First-principles data

Calculations on monoclinic rubidium lead sulfide (Rb2Pb2S3) (space group C2/c, no. 15) with r2SCAN+rVV10 yield a heat of formation of -0.96 eV atom⁻¹. With r2SCAN+rVV10, we obtain for monoclinic Cu2ZnSnTe2Se2 (space group C2, no. 5) an occupation n_5p per Sn atom of 2.1, an occupation n_5s per Te atom of 1.8, a tellurium 5s band centre (filled states only, valence band top at zero) of -11.86 eV, an occupation n_5p per Te atom of 4.6, a tellurium 5p band centre (filled states only, valence band top at zero) of -3.31 eV and an occupation n_4p per Se atom of 4.8.